First-principles data

Calculations on the reaction O-H* + HfCpCl3 → O-Hf(C5H5)Cl2* + HCl (HfCpCl3 = trichloro(cyclopentadienyl)hafnium) at a full inhibitor layer of acetylacetone (enol) (bound by Hacac + OH* → C5H7O2* + H2O; 3.3 per nm²), less one molecule per cell, on amorphous HfO2 with 6.7 OH/nm² (supercell area 1.19 nm², p_gas = 10 Pa) with transition-state theory on r2SCAN+rVV10 (remark: not checked against measurements; from a constrained structure, not a true saddle; one patch of a glass that a learned potential made; the inhibitors move aside, over an unknown barrier; the true top may be higher; with estimated vibrations) yield a log₁₀ of the net reaction rate per surface site (s⁻¹) at 150 °C, side reactions ignored of -6.5, a log₁₀ of the net reaction rate per surface site (s⁻¹) at 250 °C, side reactions ignored of -5.8 and a log₁₀ of the net reaction rate per surface site (s⁻¹) at 350 °C, side reactions ignored of -5.3.

With optB88-vdW//r2SCAN+rVV10, we obtain for the reaction AlMe3 → AlMe2* + Me* (AlMe3 = trimethylaluminium) at a full inhibitor layer of butanethiol (bound by BuSH → C4H9S* + ½ H2; 6.1 per nm²) on bare W(110) (1.48 nm² cell) (remark: not checked against measurements; the inhibitors move aside, over an unknown barrier) a reaction energy from the separated reactants to the adsorbed products of 2.21 eV.

With transition-state theory on r2SCAN+rVV10, we obtain for MoCl5 adsorbed on a full inhibitor layer of butylamine (bound by BuNH2 → C4H10N* + ½ H2; 5.6 per nm²), less one molecule per cell, on clean TiN (100) facet (supercell area 1.78 nm², p_gas = 10 Pa) (remark: not checked against measurements; with estimated vibrations) a common logarithm of the fraction of sites occupied by the intact molecule at equilibrium at 400 °C, disregarding reactions of 0.0.

With transition-state theory on rev-vdW-DF2//r2SCAN+rVV10, we obtain for the reaction Hf(NMe2)4 → C8H23HfN4* + H* (by C-H scission; Hf(NMe2)4 = tetrakis(dimethylamido)hafnium) at a full inhibitor layer of 1-hexene (bound by BuCHCH2 → C6H11* + ½ H2; 4.4 per nm²) on clean Ru(0001) (supercell area 1.57 nm², p_gas = 10 Pa) (remark: not checked against measurements; the inhibitors move aside, over an unknown barrier; with estimated vibrations) an Arrhenius activation energy of the surface reaction starting from the adsorbed state at 250 °C of 2.58 eV, a base-10 logarithm of the unimolecular rate constant from the adsorbed state in s⁻¹ at 250 °C of -16.2, a log10 of the reverse rate constant in s⁻¹ at 250 °C of 6.3 and a log10 of the reactive sticking coefficient at 250 °C of -30.8.